Simulation summary

crystal, theory, remark, "standard deviation over sites of the Fermi level, counted upwards from the conduction band minimum, at which the ion takes two electrons and parts into a neutral O vacancy and a distant ion (charge +1) [eV]"
substitutional F at the O site in low-density amorphous InGaZnO4 (ρ = 5.53 g/cm³), HSE06 (relaxed in HSE06), "a learned potential made the glass; not checked against measurements; some of the neutral vacancies are shallow in r2SCAN, and may ionise in a larger cell", 0.19
one Cl atom replacing one O atom in a-Ga2O3, r²SCAN, a learned potential made the glass; not checked against measurements, 0.19